* Al8Cu4Zr (space group I4/mmm, #139): r²SCAN average volume per atom 14.9 Å3/atom